r²SCAN run on Na3Li5Br8 in R-3m finished: energy separation ΔE to the next valence band = 0.00 eV
r²SCAN run on α-eucryptite (LiAlSiO₄) in #146 finished: energy separation ΔE to the next valence band = 0.01 eV